[LAK on r2SCAN geometries] amorphous InGaZnO4, O atom (bonded to 3 In and 1 Zn; 3.08 Å from the defect) at an O vacancy (charge 0; the missing O was bonded to 2 In and 2 Zn; nearest metals In at 1.4 Å, Zn at 1.8 Å, In at 2.4 Å, Zn at 2.8 Å and In at 3.8 Å) (remark: such values missed their lab check; a learned potential made the glass): C_Q(¹⁷O) = -2.03 MHz